Computed values

We ran DFT-PBEsol on Zn2V3MnO8 (C2/m) and found that its average DOS within approximately ±0.4 eV of the Fermi level is 0.605 states/eV per atom, its spin polarization near the Fermi level is -2.08 % and its largest local spin magnetic moment μ_spin is 3.290 μB.
We ran MN15-L on a neutral Pd vacancy defect (4-fold site) in Y2Pd3AgAl4 intermetallic (P-4m2, tetragonal) (cell size N_atoms = 30) and found that its average DOS within approximately ±0.4 eV of the Fermi level is 0.612 states/eV per atom.
We ran DFT-HSE06 on the (10-11) surface of CoNi (P-3m1) (8.2 Å film) (remark: doubtful: the cells may be in different spin or electronic states, so their differences needn't come from the stated change) and found that its average DOS within approximately ±0.2 eV of the Fermi level is 0.224 states/eV per atom, its spin polarization near the Fermi level is -5.46 % and its largest local spin magnetic moment μ_spin is 2.199 μB.
We ran optB88-vdW on a La-on-Sc substitution in lutetium scandium oxide (LuScO3) (P63/mmc, hexagonal) (site fraction 1/6) and found that its calculated maximum gap around the Fermi energy is 3.003 eV and its calculated highest occupied to lowest unoccupied eigenvalue gap is 3.003 eV.
When Fe6GaAl intermetallic (P4/mmm, tetragonal) is calculated with DFT-PBEsol, the heat of formation is -0.16 eV per atom.
We ran r2SCAN+D4 on Ca4O3F2(001) (C2/m, monoclinic) (14.3 Å thick film) and found that its E_vac − E_VBM is 5.31 eV.
When an Ag-on-Ta substitution in beta-Ta2N (site fraction 1/18) is calculated with DFT-HSE06, the average DOS within approximately ±0.4 eV of the Fermi level is 0.260 states/eV per atom.
When Mn3Pt12Ga intermetallic (P4/mmm, tetragonal) is calculated with r2SCAN+rVV10, the largest local spin magnetic moment μ_spin is 4.133 μB.
When a (010)-oriented surface of Ni2AuAgSn4 intermetallic (C2/m, monoclinic) (4.1 Å thick film) is calculated with DFT (LDA) (remark: doubtful), the average DOS within approximately ±0.2 eV of the Fermi level is 0.603 states/eV per atom.
When B6C (R-3m) is calculated with DFT-HSE06, the average DOS within approximately ±0.4 eV of the Fermi level is 0.093 states/eV per atom.
We ran DFT-r2SCAN on a Rh-on-Ir substitution in MgIrZn2 intermetallic (I4/mmm, tetragonal) (site fraction 1/9) and found that its a-axis lattice constant is 3.800 Å, its unit-cell parameter c is 7.921 Å, its average distance from the dopant site to its 12 nearest neighbors is 2.727 Å and its lattice volume change on a per-atom basis is -0.037 %.
When neutral antisite Al on the vanadium sublattice (3-fold site) in vanadium aluminum carbide (V3AlC2) (P63/mmc, hexagonal) (48-atom supercell, referenced to the pure elements) is calculated with DFT-r2SCAN, the E_form is 1.66 eV.
We ran DFT-PBEsol on a neutral H interstitial in potassium nickel bromide (K2NiBr5) (I4mm, tetragonal) (cell size N_atoms = 32) and found that its net spin magnetic moment per cell is 3 μB and its largest local spin magnetic moment μ_spin is 0.578 μB.
We ran DFT-HSE06 on an Au-on-B substitution in CuBS2 (I-42d, tetragonal) (site fraction 1/8) (remark: doubtful) and found that its net spin magnetic moment per cell is 0.001 μB.
We ran DFT-PBEsol on gallium tantalum oxide (GaTaO4) (I41md, tetragonal) and found that its direction-averaged hole mass m_h (harmonic mean) is 1.949 mₑ, its Voigt–Reuss–Hill shear modulus is 100.5 GPa, its polycrystalline Young's modulus (Hill) is 261.9 GPa, its elastic stiffness coefficient c11 is 431.8 GPa and its elastic stiffness coefficient c12 is 48.31 GPa.
We ran DFT-r2SCAN on SnGe4Si (Cm, monoclinic) and found that its V/N is 24.1 Å³ per atom.
When a (100)-oriented surface of beryllium zinc tin arsenide (BeZnSn2As4) (I-4, tetragonal) (11.4 Å thick film) is calculated with DFT-PBEsol, the specific surface energy is 0.81 J/m^2.
We ran DFT-HSE06 on Cu substituting for Ag in Y2Pd5Ag (I4/mmm) (1 in 4) (remark: doubtful: it includes the strain energy of another functional's geometry) and found that its substitution energy is 0.04 eV.
We ran DFT-HSE06 on a neutral La vacancy (18-fold site) in LaPdNi3B (P6/mmm) (36-atom cell) and found that its average DOS within approximately ±0.4 eV of the Fermi level is 0.233 states/eV per atom.
We ran r2SCAN+SOC on ScPd6Ga2 intermetallic (C2/m, monoclinic) (remark: doubtful: it includes the strain energy of another functional's geometry) and found that its heat of formation is -0.68 eV per atom.
We ran SCAN+rVV10 on a (010)-oriented surface of zirconium manganese germanide (ZrMnGe) (Pnma, orthorhombic) (3.7 Å thick film) and found that its net magnetic moment μ is 0.99 Bohr magnetons per atom.
When a (010)-oriented surface of Sr2PdAg intermetallic (P21/m, monoclinic) (4.6 Å thick film) is calculated with TASK, the vacuum work function is 2.07 eV.
We ran DFT-r2SCAN on an Ag-on-Ni substitution (next to 4 Fe, 4 Ni and 4 Zn) in FeNi4Zn3 intermetallic (P4/mmm, tetragonal) (doped with 25% silver) and found that its average DOS within approximately ±0.4 eV of the Fermi level is 0.475 states/eV per atom, its spin polarization near the Fermi level is -33.72 %, its net spin magnetic moment per cell is 3.454 μB and its largest local spin magnetic moment μ_spin is 3.138 μB.
We ran DFT-r2SCAN on the (111) surface of δ-TiH2 (Fm-3m) (10.1 Å film) (remark: doubtful: the average over energy may be far from the value at the Fermi level itself, and can even change the other way) and found that its average DOS within approximately ±0.2 eV of the Fermi level is 0.630 states/eV per atom.